First-principles data

## CaMgSe2 (space group R-3m)
r2SCAN results
ratio of bulk to shear moduli (K/G): 1.57
compressional wave velocity: 5.22 km/s
transverse elastic wave velocity vt: 3.07 km/s
average acoustic velocity: 3.40 km/s
Debye temperature θD: 355 K
theoretical minimum κL: 0.78 W/(m K)

## Br1 Cs1 F2 (space group R-3m, no. 166)
r2SCAN results
Bader volume averaged over Cs sites: 37.8 Å³
Bader volume averaged over Br sites: 36.8 Å³
Bader volume averaged over F sites: 16.5 Å³

## Cr1 Mn1 Ru1 Si1 (space group F-43m, no. 216)
r2SCAN results
n(Cr 3d) per atom summed over filled states: 5.2
barycentre of the filled part of the Cr 3d band referenced to the Fermi energy: -2.45 eV
n(Mn 3d) per atom summed over filled states: 5.6
barycentre of the filled part of the Mn 3d band referenced to the Fermi energy: -2.83 eV
n(Ru 4d) per atom summed over filled states: 7.5
barycentre of the filled part of the Ru 4d band referenced to the Fermi energy: -2.95 eV

## Cu6 Nb1 Se8 Ti1 (space group P-42m, no. 111)
r2SCAN results
bulk modulus (K): 33.4 GPa

## C6H3O2NCl2 (space group P-1, no. 2)
r2SCAN+rVV10 results
ΔHf: -0.09 eV atom⁻¹

## Dy2 In16 Pt7 (space group Cmmm, no. 65)
r2SCAN results
maximum ρλ over the transport axes: 36.2 ×10⁻¹⁶ Ω m²

## Eu1 S6 Y3 (space group P2_1/m, no. 11)
r2SCAN results
μ0M: 0.30 T
spin polarization at EF: 75 %

## ordered LaNi2In0.5Al0.5 (space group P-3m1, no. 164)
r2SCAN results
Bader volume averaged over La sites: 23.1 Å³
Bader volume averaged over Ni sites: 18.5 Å³
Bader volume averaged over In sites: 21.4 Å³
Bader volume averaged over Al sites: 13.0 Å³

## Ag2 Ga1 Sr2 (space group C2/m, no. 12)
r2SCAN results
ε1 at 633 nm: -6.3
imaginary part of the dielectric function at 633 nm: 13

## K3 S6 Tl2 U1 (space group P-1, no. 2)
r2SCAN+rVV10 results
largest spin magnetic moment in an atom-centered sphere: 0.64 Bohr magnetons

## F6 K3 Pd1 (space group P2_1/c, no. 14)
r2SCAN results
θCW: -0.83 K

## Co1 Pd1 Zn1 Zr1 (space group F-43m, no. 216)
r2SCAN results
ε1 at 633 nm: 3.8
imaginary part of the dielectric function at 633 nm: 19

## C10H20CuN2O4 (space group P1, no. 1)
HSE06 results
calculated bandgap energy: 4.09 eV

## La2 S6 Sc1 Tl3 (space group C2/m, no. 12)
r2SCAN+rVV10 shifted to the HSE06 gap results
index of refraction along a at a wavelength of 589 nm: 2.80
refractive index along the b axis at 589 nm: 2.80
index of refraction at 589 nm for light polarized perpendicular to the ab-plane: 2.89

## HfTa4Nb3 (space group P4/mmm)
r2SCAN results
hyperbolic window width: 0.00 eV
average interband dielectric loss factor ε″ over the 800–2500 nm band: 27

## InSeCl (indium selenide chloride) (space group P2_1/c, no. 14)
r2SCAN+rVV10 results
conduction-band effective mass at 8° from the normal to the (001) plane: 0.53 mₑ
electron effective mass along the b axis: 0.65 mₑ
me* at 8° from a: 0.76 mₑ